DFT results

HSE06+D3 predicts that thulium oxyiodide (TmOI) (P4/nmm, no. 129) (temperature: 300) has a BTE-calculated κ_latt in the direction of easiest heat flow at 300 K (DFT-HSE06) of 9.34 W/m-K, an average lattice thermal conductivity without isotope scattering at 300 K from the Boltzmann transport equation using HSE06 of 6.54 W/m-K, a proportion of heat-carrying phonon scattering due to 4-phonon interactions at 300 K (Peierls-Boltzmann equation, HSE06 hybrid functional) of 10.8 %, a MFP below which phonons contribute 50% of κ_lat at 300 K (HSE06, BTE) of 14.5 nm, a lattice contribution to the a-axis thermal conductivity at 300 K (HSE06 + BTE) of 9.34 W/m-K and a phononic thermal conductivity κph parallel to the crystallographic b axis at 300 K from the BTE at the HSE06 level of 9.34 W/m-K. HSE06 gives β-aluminium titanate a BTE-calculated κ_latt in the direction of easiest heat flow at 300 K (DFT-HSE06) of 12.55 W/m-K. HSE06 gives Pb₂PtO₆ (Pnnm, no. 58) (temperature: 300) a BTE-calculated κ_latt in the direction of easiest heat flow at 300 K (DFT-HSE06) of 21.41 W/m-K, an average lattice thermal conductivity without isotope scattering at 300 K from the Boltzmann transport equation using HSE06 of 14.66 W/m-K, a proportion of heat-carrying phonon scattering due to 4-phonon interactions at 300 K (Peierls-Boltzmann equation, HSE06 hybrid functional) of 5.0 %, a MFP below which phonons contribute 50% of κ_lat at 300 K (HSE06, BTE) of 117.3 nm, a lattice contribution to the a-axis thermal conductivity at 300 K (HSE06 + BTE) of 8.80 W/m-K and a phononic thermal conductivity κph parallel to the crystallographic b axis at 300 K from the BTE at the HSE06 level of 21.41 W/m-K. HSE06 predicts that AgAl5S8 (F-43m) (temperature: 300) has a BTE-calculated κ_latt in the direction of easiest heat flow at 300 K (DFT-HSE06) of 3.23 W/m-K, an average lattice thermal conductivity without isotope scattering at 300 K from the Boltzmann transport equation using HSE06 of 3.25 W/m-K, a proportion of heat-carrying phonon scattering due to 4-phonon interactions at 300 K (Peierls-Boltzmann equation, HSE06 hybrid functional) of 6.9 %, a MFP below which phonons contribute 50% of κ_lat at 300 K (HSE06, BTE) of 24.5 nm, a lattice contribution to the a-axis thermal conductivity at 300 K (HSE06 + BTE) of 3.23 W/m-K and a phononic thermal conductivity κph parallel to the crystallographic b axis at 300 K from the BTE at the HSE06 level of 3.23 W/m-K.